Computed values

crystal & system & functional & remark & initial-state O 1s binding-energy shift (relative to its element's mean in the defect-free film) [eV] & initial-state O 1s binding-energy shift (relative to the same atom without the defect) [eV] \\
\hline
amorphous form of InGaZnO4 & O atom (bonded to 3 Ga; 3.94 Å from the defect) at an O vacancy (charge 0; the missing O was bonded to 2 Ga and 1 Zn; nearest metals Ga at 1.1 Å, Zn at 2.1 Å, Ga at 2.8 Å, Ga at 3.0 Å and Ga at 3.2 Å) & r2SCAN meta-GGA & not checked against measurements; a learned potential made the glass; with the core hole its sign may differ & 0.50 & -0.02 \\
In-Ga-Zn oxide (amorphous, 2:1:1 metal atomic ratio) & O atom (bonded to 2 In, 1 Ga and 1 Zn; 3.24 Å from the defect) at interstitial H (charge +1; as a hydroxyl; nearest metals Zn at 2.6 Å, In at 2.6 Å, In at 2.6 Å, Zn at 3.0 Å and Ga at 3.0 Å) & r2SCAN meta-GGA & not checked against measurements; a learned potential made the glass; without the cell's charged background, about 0.2 eV higher per unit of positive charge; with the core hole its sign may differ & 0.50 & 0.12 \\